Computed values

CdCu$_7$S$_5$Se$_3$ (P3m1, No. 156) was studied in SevenNet-0 (machine-learned potential) (remark: without LO-TO splitting), where its top optical phonon equals 303 cm⁻¹. Within PET-OMat-S (machine-learned potential), WAu$_4$ (R$\bar{3}$m, No. 166) (remark: without LO-TO splitting) is found to have a top optical phonon of 163 cm⁻¹. Ba$_2$Zn$_2$Pb (C2/c, No. 15) was studied in PET-OMAD-S (machine-learned potential) (remark: without LO-TO splitting), where its top optical phonon equals 134 cm⁻¹. Pb$_3$Sn$_2$ZnS$_6$ (C2/m, No. 12) was studied in r2SCAN (remark: without LO-TO splitting), where its top optical phonon equals 335 cm⁻¹. Within MACE-MPA-0 (machine-learned potential), Ga$_8$N$_3$As$_4$Sb (P3m1, No. 156) (remark: without LO-TO splitting) is found to have a top optical phonon of 498 cm⁻¹. antifluorite magnesium germanide (Fm$\bar{3}$m, No. 225) (cell parameters taken from Mg$_2$Si) was studied in PBEsol (remark: without LO-TO splitting), where its top optical phonon equals 260 cm⁻¹. Within PBEsol, Y$_2$Ni$_3$SnGe$_4$ (P$\bar{4}$m2, No. 115) (remark: without LO-TO splitting) is found to have a top optical phonon of 301 cm⁻¹. Within MACE-MPA-0 (machine-learned potential), Mn$_3$Co$_4$Pt$_3$ (P3m1, No. 156) (remark: without LO-TO splitting) is found to have a top optical phonon of 267 cm⁻¹.